compound & space group & system & method & remark & result \\
\hline
AlB4N5 & I-4 & neutral N vacancy (3-fold site), 30-atom cell, from the pure elements & rSCAN & doubtful: it includes the strain energy of another functional's geometry & formation energy E$_f$ 5.87 eV \\
GeSi3C3Sn & P1 & As substituting for C (site 6 of 6), 1 in 12 & LDA & - & density of states within about 0.4 eV of the Fermi energy 0.143 states/eV per atom \\